1. BaCuSi (space group #129): HSEsol density of states within about 0.4 eV of the Fermi energy 0.433 states/eV per atom
2. Hf2MnB2 (space group #127), (101) facet, 8.7 Å thick: r2SCAN (remark: doubtful) electron work function 3.62 eV
3. Ag3Cu7 (space group P4mm), (110) surface, 3.9 Å film: LDA electron work function 5.05 eV
4. PdAgSn4 (space group #123), (101) facet, 7.6 Å thick: r2SCAN+SOC (remark: doubtful: it includes the strain energy of another functional's geometry) E_surf 0.45 J m⁻²
5. ScFe3 (space group #166), neutral vacancy on the Fe sublattice (V_Fe) (site 3 of 3), 36-site supercell, μ_Fe at the Fe-rich limit: PET-OMat-S (machine-learned potential) formation enthalpy 2.11 eV
6. Sr3Cu4Al2 (space group #12), Ba on the Sr site (Ba_Sr) (15-fold site), 1 of 9 replaced: r2SCAN+SOC (remark: doubtful: it includes the strain energy of another functional's geometry) ΔE_sub 0.23 eV
7. Sc2TiSnN (space group P4/mmm), O substituting for N, 1 in 6: HSE12 density of states within about 0.4 eV of the Fermi energy 0.593 states/eV per atom
8. elemental silicon (Si) (space group #11), (100) facet, 14.2 Å layer with hydrogen surface passivation: HSE06 distance between the slab's top and bottom atomic planes, not counting H 13.36 Å, closest contact distance among atoms other than hydrogen 2.313 Å
9. BaSr4Ca (space group P4/mmm): r2SCAN+SOC density of states within about 0.2 eV of the Fermi energy 1.249 states/eV per atom
10. BaZnAl2 (space group #166): PBEsol (remark: without LO-TO splitting) highest phonon wavenumber at q = 0 (without LO–TO splitting) 255 cm⁻¹
11. Cr8BC3 (space group #5): PBEsol cell volume per atom 8.8 Å3/atom
12. AgCu2Al2 (space group #127), neutral antisite Al on the Ag sublattice (Al_Ag), 40-site supercell: r2SCAN average outward relaxation of the first-neighbor shell around the defect -0.019 Å, greatest distance moved by any host atom 0.078 Å
13. YSc2ZrSb2 (space group #107), (100) facet, 6.2 Å thick: HSE06 density of states within about 0.2 eV of the Fermi energy 0.684 states/eV per atom
14. FePd4Ni7 (space group P2/m): PET-OMat-S (machine-learned potential) GH 69.85 GPa, VRH Young's modulus 181.5 GPa, max. Γ phonon freq. (computed cell) 261.4 cm⁻¹, E_mix (ref. Fe5Ni7 and Pd5Ni7, both Cmmm) -22.52 meV per atom, isotropic Poisson ratio (VRH) 0.300, polycrystalline longitudinal sound velocity 4.968 km/s
15. LaRuSbO6 (space group P312): MACE-MPA-0 (machine-learned potential) bulk modulus B 124 GPa
16. Fr5Br2I3 (space group C2/m): HSE06 calculated electronic band gap 4.47 eV
17. dizirconium silicide (Zr2Si) (space group #140), Na on the Si site (Na_Si), 1 of 8 replaced: MS1 density of states within about 0.4 eV of the Fermi energy 0.624 states/eV per atom
18. CrAsTe (space group #29): PBEsol direction-averaged hole mass mh (harmonic mean) 0.394 m₀, GH 52.02 GPa, VRH Young's modulus 130.3 GPa, maximum local spin moment 2.873 μB, isotropic Poisson ratio (VRH) 0.252, polycrystalline longitudinal sound velocity 4.797 km/s
19. GdPd2Si (space group #62), (100) facet, 11.0 Å thick: HSE06 (remark: doubtful: it includes the strain energy of another functional's geometry) E_surf 1.63 J m⁻²
20. Cs2CuAuCl6 (space group #139), (100) facet, 3.6 Å thick: PBEsol calculated minimum direct energy gap 0.335 eV
21. Au4Si (space group #20), Ge on the Si site (Ge_Si), 1 of 6 replaced: r2SCAN a-axis lattice constant 6.027 Å, lattice parameter b 7.812 Å, length of lattice vector c 7.860 Å, average distance from the impurity site to the 8 nearest atoms 2.615 Å, ΔV_atom/V_atom 0.932 %
22. Zn4SSe2Te (space group #82): HSE06 calculated max. energy gap near EF 2.341 eV, calculated HOMO-LUMO energy gap ΔEHL 2.341 eV
23. K2OsBr6 (space group Fm-3m), S substituting for Br, 16.7% S: r2SCAN+SOC (remark: doubtful: a missing or small moment may come from starting with too little spin, or none) cell spin magnetic moment 1.825 μB, maximum local spin moment 0.959 μB
24. Y5Sc3As8 (space group #166), neutral vacancy on the Y sublattice (V_Y) (site 1 of 3), 32-site supercell, all Δμ = 0 relative to the elemental phases: r2SCAN formation enthalpy 6.83 eV
25. Ga7AlP4As4 (space group #160), Cd on the Ga site (Cd_Ga) (site 2 of 7), doped with 4.76% cadmium: mTASK calculated max. energy gap near EF 1.677 eV, calculated HOMO-LUMO energy gap ΔEHL 0.000 eV
26. Cs2NbSBr5 (space group #107), neutral vacancy on the Br sublattice (V_Br) (site 1 of 2), 36-site supercell: SCAN0 (remark: doubtful) calculated max. energy gap near EF 1.659 eV, calculated HOMO-LUMO energy gap ΔEHL 1.659 eV
27. Ca3PBrCl2 (space group P4/mmm): LAK cell volume per atom 27.4 Å3/atom
28. RaMnTeO6 (space group #149): HLE16 maximum local spin moment 3.435 μB
29. MnCoGe (space group P63/mmc), Mg substituting for Co, 1 in 12: PBEsol a-axis lattice constant 4.043 Å, length of lattice vector c 5.059 Å, average distance from the impurity site to the 11 nearest atoms 2.621 Å, ΔV_atom/V_atom 1.806 %
30. delta-Al3Ni2 (space group #164), (11-20) facet, 8.0 Å thick: r2SCAN (remark: doubtful) density of states within about 0.2 eV of the Fermi energy 0.438 states/eV per atom
31. Pd8Zn2Sb (space group C2/m), (110) surface, 3.9 Å film: vdW-DF-cx (remark: doubtful) density of states within about 0.2 eV of the Fermi energy 0.516 states/eV per atom
32. NaLiRa2Ag2As4 (space group #21): r2SCAN theoretical density 6.730 g/cm3, mean distance to the closest neighbouring atom 2.842 Å, a-axis lattice constant 6.683 Å, lattice parameter b 11.01 Å, length of lattice vector c 6.690 Å, mean nearest-neighbour (NN) distance of lithium for a coordination number of 4 2.705 Å